Calculated properties

Mg2Sc2Co in I4/mmm, tetragonal, pressure: 8 GPa; PBEsol+SOC (remark: doubtful: the k-mesh, or the interpolation on it, may be too coarse); near-Fermi-level density of states (DOS, window half-width ≈ 0.2 eV): 0.532 states/eV per atom; largest atomic spin magnetic moment: 0.573 μ_B
Hf2VIn in P4/mmm, tetragonal; N12; elastic Debye temperature θD: 270.4 K